DFT results

crystal & method & ΔE vs. initial structure [eV] \\
\hline
Si: silicon with 5 H added, structure 99ad14 & PBEsol & 0.05 \\